First-principles data

[r²SCAN] SrCaSb2O2Se3 (Cm) (remark: doubtful): mean electron mass = 0.34 m_e
[GGA-PBEsol] LaSbO4 (C2/c): mean electron mass = 0.44 m_e
[DFT-LDA] NiO2 (R-3m), 2D form, 4 layers: mean electron mass = 0.83 m_e
[r²SCAN] ScNbO4 (Cmcm): mean electron mass = 0.88 m_e
[HSEsol] CaZnAsCl (R-3m), 2D form, 1 layer: mean electron mass = 0.11 m_e
[GGA-PBEsol] BaMgBi2O5 (Immm): mean electron mass = 0.33 m_e
[GAM] CsInBr3 (R-3): mean electron mass = 0.25 m_e
[r²SCAN] SrAgSbSe3 (P2_1/m): mean electron mass = 0.25 m_e
[GGA-PBEsol] BaSrSO (I-4m2): mean electron mass = 0.46 m_e
[r2SCAN+D3(BJ)] Sc2O2ClBr (Pmm2), 2D form, 1 layer: mean electron mass = 1.18 m_e
[rev-vdW-DF2] W4SeS7 (Cm) (remark: doubtful): mean electron mass = 0.52 m_e
[DFT-LDA] La2YScO6 (R3) (remark: doubtful): mean electron mass = 0.74 m_e
[HISS+SOC] RuSeTe (P21/c): mean electron mass = 0.52 m_e
[HISS+SOC] Te2Se (P63mc), sheet, 1 layer: mean electron mass = 0.14 m_e
[mBEEF] YAlN2 (Pna2_1): mean electron mass = 0.86 m_e
[r²SCAN] SnGe4S2Se3 (R3m) (remark: doubtful: the gap is so narrow that the bands may be inverted): mean electron mass = 0.14 m_e
[GGA-PBEsol] Ba2SrCaTe4 (P2/m) (remark: doubtful): mean electron mass = 0.34 m_e
[HSE] Cs2CaMgBi2 (P-4m2): mean electron mass = 0.13 m_e
[HSE] Ba2Sr2SeTe3 (Cmmm) (remark: doubtful): mean electron mass = 0.37 m_e
[rVV10] Sb2S3 (P-1) (remark: doubtful): mean electron mass = 0.55 m_e
[r²SCAN] SiGe5O12 (Cm): mean electron mass = 0.45 m_e
[r²SCAN] Y2Sc4Al3InN10 (C2/m) (remark: doubtful): mean electron mass = 0.49 m_e
[vdW-DF-cx] PbCdI4 (C2/m), 2D form, 1 layer (remark: doubtful): mean electron mass = 0.75 m_e
[LDA (VWN)] HfSHBr (R3m): mean electron mass = 0.70 m_e